Simulation summary

- diamond cubic Si in Fd-3m, Hf on Si's site: r2SCAN meta-GGA distance between Hf and its nearest neighbor Si in the +2 charge state 2.58 Å, Hf displacement from the ideal lattice site, charge state +2 0.88 Å, distance between Hf and its nearest neighbor Si in the +1 charge state 2.55 Å, Hf displacement from the ideal lattice site, charge state +1 0.84 Å, distance between Hf and its nearest neighbor Si in the 0 charge state 2.51 Å, Hf displacement from the ideal lattice site, charge state 0 0.88 Å
- 3C-SiC in F-43m, #216, hafnium-on-carbon substitution (HfC): HSE06 hybrid DFT distance between Hf and its nearest neighbor Si in the +4 charge state 2.38 Å, Hf displacement from the ideal lattice site, charge state +4 1.10 Å, distance between Hf and its nearest neighbor C in the +3 charge state 2.14 Å, Hf displacement from the ideal lattice site, charge state +3 1.29 Å, distance between Hf and its nearest neighbor C in the +2 charge state 2.15 Å, Hf displacement from the ideal lattice site, charge state +2 1.31 Å